Simulation summary

| Formula | Space group | System | Functional | Remark | Result |
|---|---|---|---|---|---|
| an isolated pair of neutral Ge and Sb atoms | - | lowest electronic state found, classical scattering by the repulsive part of the potential, by centre-of-mass energy | scalar-relativistic r2SCAN | not checked against measurements | diffusion cross-section Q⁽¹⁾ at E = 100 eV 4.59 Å²; diffusion cross-section Q⁽¹⁾ at E = 300 eV 2.95 Å²; diffusion cross-section Q⁽¹⁾ at E = 1000 eV 1.66 Å²; diffusion cross-section Q⁽¹⁾ at E = 3000 eV 0.866 Å² |
| CoSi$_2$ | Fm-3m, #225 | free-standing (100) nanofilm (thickness 1.24 nm), conduction along [001] at 300 K, ordered array of 7.1 hydrogen adatoms per nm² on the upper face of 9 atomic layers ending in silicon on both sides | r2SCAN | not checked against measurements | ballistic conductance per unit width G/W 12.5 G₀/nm; Sharvin conductance per unit area 0.780 ×10¹⁵ S/m²; area-normalized ballistic conductance relative to bulk 0.984; electrical conductivity normalized to the bulk value for the same constant relaxation time 0.769; ballistic conductance normalized to the clean-film value in the same crystallographic direction 0.853 |
| Rh(cod)Cp adsorbed on Rh(111) precovered with 3.8 NH per nm² | - | 1.57 nm² cell, cod: 1,5-cyclooctadiene | optB88-vdW//rev-vdW-DF2 | the same calculation in rev-vdW-DF2 missed its lab check on clean surfaces | formation energy (against Rh(cod)Cp(g)) -1.19 eV |
| fluorinated m-HfO$_2$(-111) slab with 18.3 F atoms per nm² of surface | - | surface Hf atom (bonded to 3 O and 4 F, and to O of the adsorbate; 2.1 Å below the adsorbate-free surface's top heavy atom) beside intact adsorbed iPrOH, 0.76 nm⁻² coverage | r2SCAN+rVV10 | the surface is metastable, as it has a lower form; a bond of the surface opens | minimum Hf–O bond length 1.96 Å; longest Hf–O bond length 2.30 Å; minimum Hf–F bond length 2.04 Å; longest Hf–F bond length 2.41 Å; d(Hf–O_ads) 2.21 Å |
| amorphous In-Ga oxide (In:Ga = 1:1) | - | Ga atom (with a share of the trapped electrons; neighbours O at 1.86, 1.90, 2.01 and 2.18 Å; nearest metal In at 2.65 Å; 1.58 Å from the defect) at an O vacancy (charge 0; the missing O was bonded to 1 In and 3 Ga; nearest metals In at 1.5 Å, Ga at 1.6 Å, Ga at 2.7 Å, Ga at 2.7 Å and Ga at 3.1 Å) | LAK ΔSCF on r2SCAN geometries | not checked against measurements; a learned potential made the glass; includes a lasting rearrangement of the glass | ΔE$_B$(Ga 2p) with respect to the pristine-film Ga average -0.37 eV |
| AlMe3 adsorbed on bare Si(111), with adatoms and rest atoms (2×2) | - | molecularly adsorbed at 0.65 per nm² | r2SCAN+rVV10 | this method missed its lab check; counts from the monomer, though the vapour can be largely dimers; at best metastable, as a reacted form is lower in r2SCAN+rVV10 | adsorption energy (negative if bound) -1.14 eV |
| aqueous oxidation of the Si-H bond of Si(OSiH3)3-H (a cluster model of silicon's native oxide) by H2O2 with NH3 | - | 3 more explicit waters, c(etchant) = 1 mol/L, etchant preassembled, oxidation in multiple steps | ωB97M-V/SMD//B3LYP-D4 | this method missed its lab check; the change with temperature is unreliable | free energy of activation ΔG$_{act}$ (80 °C, max. rise from reactants or any prior minimum) 102.5 kJ/mol; log10 of the per-bond transition state theory rate in s⁻¹ at 80 °C with 1 M preformed etchant complex -2.3 |
| N dopant on the O site at the 180° (100) domain wall in orthorhombic Pca2_1 Hf$_{0.5}$Zr$_{0.5}$O$_2$ | - | with the tetragonal pattern reversed and the polar layers in register, cations ordered in planes that alternate along c, charge -1, defect at (0.25, 0.75, 0.25) of the non-polar parent's cell, 3-fold O site, one defect per 51 Å² of wall | HSE06 on r2SCAN+rVV10 geometries | not checked against measurements; uncorrected for its images' field, which can attract the wall | absolute energy difference between the two domains 0.006 eV |
| ZnO | - | fluorine substituting for oxygen, charge +1, atom: Zn with 3 O at 1.92 to 1.93 Å and 1 F at 2.17 Å, 2.2 Å from the defect | HSE06 ΔSCF on r2SCAN geometries | such values missed their lab check, which had only other elements | Zn 2p core-level shift relative to the perfect crystal 1.03 eV |
| AlN | P63mc | Al vacancy at the threading edge (a-type) dislocation, Burgers vector 1/3⟨11-20⟩, line along [0001], glide plane (1-100), core structure: 4 ring, one defect per 10.0 Å of line | r2SCAN | not checked against measurements | charge transition level ε(+2/+1) at the dislocation core, relative to the bulk VBM 1.02 eV; charge transition level ε(+1/-1) at the dislocation core, relative to the bulk VBM 1.46 eV; charge transition level ε(-1/-2) at the dislocation core, relative to the bulk VBM 2.22 eV; charge transition level ε(-2/-3) at the dislocation core, relative to the bulk VBM 3.06 eV; Fermi level above the bulk VBM at which the defect in the bulk changes between charge states +1 and 0 0.36 eV; Fermi level above the bulk VBM at which the defect in the bulk changes between charge states 0 and -1 1.51 eV |
| Fe(CN)$_4$(H$_2$O)$_2$²⁻ ion in water solution | - | octahedral, singlet, ligand bound by 4 C; ligand, in any protonation state: cyanide | ωB97M-V/SMD//B3LYP-D4 with 12 explicit outer waters | a species may have a lower form | sum of IAO charges on the outer-shell water molecules -0.27 e |
| gas-phase dissociative electron attachment e⁻ + ZnMe2(thf) → ZnMe(thf)⁻ (as loosely held pieces) + CH3 | - | thf: tetrahydrofuran | r2SCAN-D4//ωB97X-D3(BJ) | not checked against measurements | thermodynamic energy threshold E$_{thr}$ at 0 K 2.24 eV |
| amorphous SiO2 with 4.1 OH per nm² | - | reaction O-H* + Si(OH)(OtBu)3 → O-Si(OtBu)3* + H2O (Si(OH)(OtBu)3 = tris(tert-butoxy)(hydroxy)silane), 1.45 nm² cell | HSE06-D3(BJ)//r2SCAN+rVV10 | not checked against measurements; one patch of a glass that a learned potential made; the slab has a lower form | final-state energy with products adsorbed, relative to reactants at infinite separation -1.22 eV; E(separated products) − E(separated reactants) -1.19 eV; desorption energy of the gaseous by-product 0.04 eV |
| rhombohedral LaAlO$_3$ | - | lanthanum-site vacancy, most favourable atomic arrangement for each defect charge | HSE06 | rough, as the host's stress is far from linear; the supercell may bias an open shell's anisotropy; not checked against measurements | ΔE^f (q = -2, E$_F$ = E$_v$, hydrostatic, ΔV/V$_0$ = -1.5%) -4 meV; ΔE^f (q = -2, E$_F$ = E$_v$, hydrostatic, ΔV/V$_0$ = +1.5%) -3 meV; strain-induced shift in formation energy under +2% in-plane biaxial strain on (001), q = -2, E$_F$ = E$_{VBM}$ -137 meV; change in defect formation energy at -1% strain under uniaxial stress along [100] for charge state -2, most favorable orientation, Fermi level at the VBM -179 meV |
| reaction Si2H6* → 2 SiH3* on Si-terminated C54-TiSi2(111) precovered with 4.4 CH3CH(CH3)O per nm² | - | periodic surface cell of 1.36 square nanometres | RPBE//rev-vdW-DF2 | not checked against measurements; the surface itself rearranges; the layer rearranges into a lower form than its reference; an adsorbed state may be short-lived; the layer has a lower arrangement that the search missed; the search may have missed a lower arrangement of the layer | energy change of the surface reaction, each species adsorbed on its own 1.98 eV |
| polar o-Hf$_{0.5}$Zr$_{0.5}$O$_2$ with 6.25% of the cations replaced by La and 1.56% of the O sites left vacant as compensation | - | ε$_{biax}$ = +2%, (111) film, one Hf$_{15}$Zr$_{15}$La$_2$O$_{63}$ SQS, monodomain, axes: 1 long, 3 along P (P = 0 in fluorite) | r2SCAN | not checked against measurements | stiffness coefficient C44 75 GPa; stiffness coefficient C55 49 GPa; stiffness coefficient C66 88 GPa |
| Ru | P63/mmc | free-standing 2.99 nm thick (0001) film, 14 atomic layers, with 7.9 N atoms/nm² adsorbed in an ordered layer on the top face, 300 K, current along [1-100] | RPBE on rescaled r2SCAN geometries | not checked against measurements | width-normalised ballistic conductance for a chemical potential shift of -0.2 eV 49.1 G₀/nm; width-normalised ballistic conductance for a chemical potential shift of -0.1 eV 50.3 G₀/nm; width-normalised ballistic conductance for a chemical potential shift of +0.1 eV 51.4 G₀/nm; width-normalised ballistic conductance for a chemical potential shift of +0.2 eV 52.7 G₀/nm |
| beta-Si$_3$N$_4$ | - | defect pair of germanium substituting for silicon and carbon substituting for nitrogen, charge 0, spin 1/2, on the N site with 3 Si at a mean 1.73 Å, about Cs symmetry, nucleus: Si with 3 N at 1.73 Å and 1 C at 1.80 Å, 1.8 Å from the atom with the most spin, mean of 2 alike | r2SCAN on HSE06 geometries | - | local spin population from Voronoi analysis 0.014 electrons |
| Σ41 (443)[1-10] symmetric tilt grain boundary in bcc Ta | - | - | PBEsol with spin–orbit coupling + Landauer transport | the same calculation in r2SCAN missed its lab check | area-specific resistance 0.635 fΩ m²; mean probability of electron backscattering at the interface 52.7 %; Landauer G/A 0.8299 ×10¹⁵ S/m² |
| a-InGaZnO$_4$ obtained at a quenching rate of 270 K ps⁻¹ | - | Zn atom (bonded to 5 O at 1.94 to 2.19 Å), defect-free, melt-quenched sample 8 | LAK on r2SCAN geometries | such values missed their lab check; a learned potential made the glass | ⁶⁷Zn quadrupole coupling constant (C_Q) -23.4 MHz |
| otherwise H-passivated 4H-SiC(0001) | - | reaction N2(g) → N2* (addition to dangling bonds; one N atom bonds to each site) at two neighbouring top atoms (bare Si and bare Si), 0.98 nm² simulation cell | r2SCAN+rVV10 | - | final-state N–Si bond length (shorter of the two bonds formed) 1.96 Å; final-state N–Si bond length (longer of the two bonds formed) 1.96 Å |
| gas-phase ion-pair formation e⁻ + MoCl3(NCMe) → MoCl3⁻ + MeCN⁺ + e⁻ | - | NCMe: acetonitrile | B2GP-PLYP-D3(BJ)//ωB97X-D3(BJ) | not checked against measurements | thermodynamic energy threshold E$_{thr}$ at 0 K 10.49 eV |
| formation of BH$_2$* and hfac* from BH$_2$OC(CF$_3$)(CHC(CF$_3$)(O))* on the (211) facet of Ir | - | hfac: hexafluoroacetylacetonate | harmonic transition-state theory on r2SCAN+rVV10//rev-vdW-DF2 | the same calculation in rev-vdW-DF2 missed its lab check on barriers; a lower path, on which other bonds change too, may exist; the barrier may be far too high, as the path may not begin at the reactant's lowest pose; further bonds break past the saddle | log₁₀(k_−1/s⁻¹), reverse step, per site with θ = 1 for each reacting adsorbate, T = 300 °C 2.2; log₁₀ of the surface reaction probability per collision from the gas phase at 300 °C 0.0 |
| N_O + F near the interface of amorphous Al$_2$O$_3$ on amorphous InGaZnO$_4$ | - | at a depth of 6.5 Å in amorphous InGaZnO$_4$ from interface 1 | HISS | one site in one model; shallow levels aren't counted; includes a wider rearrangement of the stack; its depth differs with its charge | stable charge state q at E$_F$ = E$_V$ (amorphous InGaZnO$_4$) 4 e; q(E$_F$ = E$_{CBM}$), a-InGaZnO$_4$ -2 e |